First-principles data

| Compound | Theory | Length of the Sb-C bond to the dissociating ligand before dissociation [Å] | Total Wiberg-Mayer bond order to the leaving ligand | Relaxed force constant of the breaking bond [N/m] | Bader charge of the leaving ligand in the reactant [e] | Vertical electronic dissociation energy (unrelaxed fragments) [kJ mol⁻¹] |
|---|---|---|---|---|---|---|
| the gas-phase reaction SbPhCl2 → SbCl2 + Ph | PBE0-D3(BJ) | 2.127 | 0.91 | 227 | -0.32 | 295 |
| gas-phase reaction SbH2(tBu) → SbH2 + tBu | PBE0-D3(BJ) | 2.198 | 0.90 | 174 | -0.28 | 238 |
| gas-phase reaction SbH2(vinyl) → SbH2 + vinyl | PBE0-D3(BJ) | 2.136 | 0.95 | 225 | -0.37 | 295 |
| gas-phase reaction SbEt3 → SbEt2 + Et | PBE0-D3(BJ) | 2.174 | 0.93 | 194 | -0.34 | 275 |